Computed values

HISS run on silicon vacancy (V_Si) in the vicinity of the Si(001)-HfO2 interface, 8.5 Å into the Si from interface 2, the lower (001) face of Si against HfO2, at a site bonded to 4 Si (remark: one site in one model; a nearby site is lower; a lower state of another sort isn't counted; the same calculation in HSE06 missed its lab check) finished: transition level above valence band of Si (+1/0) = 0.46 eV
r2SCAN run on regular Si-Si bond + Cl near the SiO2/Si(001) interface (model 3), depth in Si = 1.6 Å, relative to interface 1 (remark: one site in one model; the passivant doesn't stay bonded at the defect; the defect moves or rebonds away from this site; its depth differs with its charge; the same calculation in HSE06 missed its lab check) finished: transition level above valence band of Si (0/-1) = 0.47 eV
HISS run on interstitial hydrogen near the Si4O5N2/Si(001) heterointerface, 0.0 Å inside a-Si4O5N2 from interface 1, Si coordination number 1 (q = +1) and 1 (q = -1) (remark: one site in one model; includes a wider rearrangement of the stack; its rebonding leaves an atom further out short of a bond; the same calculation in HSE06 missed its lab check) finished: transition level above valence band of Si (+1/0) = 0.58 eV
HSE06 run on a Si vacancy near the interface of HfO2/SiO2 on Si(001), 4.4 Å into the Si from interface 1, the upper (001) face of Si against SiO2, at a site bonded to 4 Si (remark: one site in one model; a metastable level; the defect moves or rebonds away from this site; a nearby site is lower; a lower state of another sort isn't counted; not converged with the cell's size; this method missed its lab check) finished: transition level above valence band of Si (+2/+1) = 0.20 eV, transition level below conduction band of Si (+2/+1) = 0.92 eV, transition level above valence band of amorphous SiO2 (+2/+1) = 4.17 eV, transition level below conduction band of amorphous SiO2 (+2/+1) = 3.30 eV, transition level above valence band of amorphous HfO2 (+2/+1) = 3.41 eV, transition level below conduction band of amorphous HfO2 (+2/+1) = 2.14 eV